Q: What does DFT-LDA give for SrHgIn2Ge (space group I4mm, no. 107) (-2.4% biaxial strain parallel to (110))?
A: The density of states within about 0.2 eV of the Fermi energy is 0.304 states/eV per atom.

Task: estimate the r²SCAN result for Sc4Au3In (space group R-3m) (at 3 GPa).
Answer: density of states within about 0.2 eV of the Fermi energy 0.655 states/eV per atom

Task: estimate the r²SCAN result for AgGa (space group R-3m, no. 166).
Answer: density of states within about 0.2 eV of the Fermi energy 0.328 states/eV per atom, average Fermi velocity 11.40 10⁵ m/s, direction-averaged Drude plasma frequency 9.385 eV, ab-plane unscreened plasma frequency 10.06 eV, ωp ∥ c 7.861 eV and bulk resistivity × MFP, directional mean 7.551 10⁻¹⁶ Ω m²

Q: What does GGA-PBEsol give for LaScNi2Sn2 (space group P-3m1)?
A: The density of states within about 0.2 eV of the Fermi energy is 0.490 states/eV per atom.